First-principles data

Q: What does PBEsol give for Mo2PtRh (P4/mmm)?
A: The softest optical mode frequency at q = 0 (negative if unstable) is 111.3 cm⁻¹, the phonon-limited basal-plane resistivity at room temperature is 12.45 micro-ohm cm, the phonon-limited electrical resistivity ρc at room temperature is 18.08 micro-ohm cm, the λep is 0.546 and the 300 K electron mean free path is 7.148 nm.